Computed values

- ordered Sn$_{0.125}$Si$_{0.875}$ (I$\bar{4}$2m), lattice fixed to that of GeSi$_7$: HSE06 hybrid DFT theoretical smallest direct gap 1.086 eV
- Cu1 K1 O2 Rb4 Se1 (P4/mmm): RS-DDH theoretical smallest direct gap 3.297 eV